Calculated properties

## Rb2AgBiCl6 (space group I4/m), O_Cl center (4-fold site), 1 in 18
vdW-DF3-opt1 results
remark: doubtful
theoretical maximum gap around the Fermi energy: 1.935 eV

## NaAsS2(001) slab (space group C2/c), 13.7 Å film
HSE06 results
E_vac − E_VBM: 5.51 eV

## Sc2Ni2Zn, (010) film, about 8 Å thick (on the ordered crystal's own axes), with Ir for the outermost Ni
optPBE-vdW results
electronic density of states near the Fermi level (within about 0.2 eV): 0.712 states/eV per atom

## Ca4N2ClI (space group R-3m)
LDA results
direction-averaged hole mass mh (harmonic mean): 0.524 m0